Calculated properties

| Compound | Case | Theory | Remark | Result |
|---|---|---|---|---|
| an O vacancy with added 2 H near the interface of amorphous Al2O3 on amorphous SiO2 | 1.2 Å into the amorphous Al2O3 from interface 1 | HSE06 hybrid DFT | one site in one model | net spin moment (charge state 0) 0.00 μB |
| V_Se in free-standing single-layer SnSe, puckered structure | - | HSE06 hybrid DFT | such sites, shapes and spins missed their lab check | net spin moment (charge +2) 0.0 μB; net spin moment (charge +1) 1 μB; net spin moment (charge 0) 0.0 μB; net spin moment (charge -1) 1 μB; net spin moment (charge -2) 0.0 μB |